Calculated properties

[r2SCAN+rVV10] KNaOsBr6 [P-31c]: mh (∥ ab) = 12 mₑ, effective mass of holes in the c direction = 9.4 mₑ
[r2SCAN+rVV10] PtTi3S8 [R-3m]: mh (∥ ab) = 0.23 mₑ, effective mass of holes in the c direction = 5.6 mₑ
[r²SCAN] ZnCrO4 [P21/c]: hole eff. mass (9° from c) = 3.3 mₑ, b-axis hole mass mh,b = 4.0 mₑ, hole effective mass at 9° from the normal to the bc plane = 15 mₑ
[r2SCAN+U+rVV10] (NH4)2Ni(SO4)2·6H2O [P2_1/c]: effective hole mass 19° away from the [10−1] direction = 6.7 mₑ, effective hole mass 3° away from the [101] direction = 13 mₑ
[r²SCAN] RbBePO4 [Pna2_1]: hole effective mass along the a axis = 2.1 mₑ, b-axis hole mass mh,b = 4.2 mₑ, effective mass of holes in the c direction = 22 mₑ
[r2SCAN+rVV10] CuSbS3 [R-3]: mh (∥ ab) = 0.53 mₑ, effective mass of holes in the c direction = 25 mₑ
[r2SCAN+rVV10] PdPoBr2 [P2_1/m]: b-axis hole mass mh,b = 0.40 mₑ, effective hole mass 13° away from the [101] direction = 0.46 mₑ, hole effective mass along [10−1] = 2.2 mₑ
[r2SCAN+rVV10] TaNS [R-3m]: mh (∥ ab) = 0.74 mₑ, effective mass of holes in the c direction = 8.0 mₑ
[r2SCAN+rVV10] CsBiBe2Cl8 [R-3]: mh (∥ ab) = 8.8 mₑ, effective mass of holes in the c direction = 5.4 mₑ
[r2SCAN+rVV10] CsAgPuS3 [Cmcm]: effective mass of holes in the c direction = 0.72 mₑ, hole effective mass along the a axis = 3.7 mₑ, b-axis hole mass mh,b = 22 mₑ
[r2SCAN+rVV10] MnSn5Se6 [C2/m]: hole eff. mass (4° from c) = 0.18 mₑ, hole effective mass at 4° from the normal to the bc plane = 0.31 mₑ, b-axis hole mass mh,b = 0.33 mₑ
[r2SCAN+rVV10] ordered BaTe0.5Se0.5 [P4/mmm]: mh (∥ ab) = 0.63 mₑ, effective mass of holes in the c direction = 0.87 mₑ
[r²SCAN] BaCa2OsO6(O2) [P-1]: hole mass 7° off the (010) normal = 1.1 mₑ, valence-band hole effective mass at an angle of 7° to a = 2.1 mₑ, effective hole mass along a direction tilted 3° from the normal to the a–b plane = 20 mₑ
[r2SCAN+rVV10] C13H10Ag3As2NO5 [P-1]: valence-band hole effective mass at an angle of 4° to a = 2.4 mₑ, hole mass 5° off the (010) normal = 9.7 mₑ
[r2SCAN+rVV10] Na2LiIBr6 [P1]: hole mass 21° off the (010) normal = 0.98 mₑ, effective hole mass 9° away from the [1−1−1] direction = 2.6 mₑ, valence-band hole effective mass at an angle of 21° to a = 3.5 mₑ
[r²SCAN] Li2CeSbS4 [Imma]: b-axis hole mass mh,b = 16 mₑ
[r2SCAN+rVV10] C8H14O4 [P2_1/c]: effective hole mass 27° away from the [101] direction = 18 mₑ, b-axis hole mass mh,b = 35 mₑ
[r2SCAN+rVV10] C15H13Br2ClN2O3 [P-1]: hole mass 20° off the (010) normal = 2.3 mₑ, valence-band hole effective mass at an angle of 10° to a = 5.4 mₑ, effective hole mass along a direction tilted 6° from the normal to the a–b plane = 33 mₑ
[r²SCAN] Ba4Pd2PtO10 [P2_1/c]: effective mass of holes in the c direction = 2.9 mₑ, b-axis hole mass mh,b = 31 mₑ, hole effective mass along a* = 38 mₑ
[r2SCAN+rVV10] C12H13BrO3 [P2_1]: b-axis hole mass mh,b = 6.6 mₑ, hole effective mass at 2° from the normal to the bc plane = 8.7 mₑ, hole eff. mass (2° from c) = 45 mₑ
[r²SCAN] Ag2Al2SnS6 [C2/m]: b-axis hole mass mh,b = 0.39 mₑ, hole effective mass at 8° from the normal to the bc plane = 0.91 mₑ, hole eff. mass (8° from c) = 1.6 mₑ
[r²SCAN] Ba2(CO3)F2 [Pbcn]: hole effective mass along the a axis = 6.1 mₑ, b-axis hole mass mh,b = 8.5 mₑ, effective mass of holes in the c direction = 13 mₑ
[r2SCAN+rVV10] C13H13N5S [P-1]: effective hole mass 7° away from the [1−10] direction = 6.9 mₑ, effective hole mass along a direction tilted 9° from the normal to the a–b plane = 20 mₑ
[r2SCAN+U] Sr2YFeO5 [Cmc2_1]: effective mass of holes in the c direction = 1.6 mₑ, hole effective mass along the a axis = 3.6 mₑ, b-axis hole mass mh,b = 42 mₑ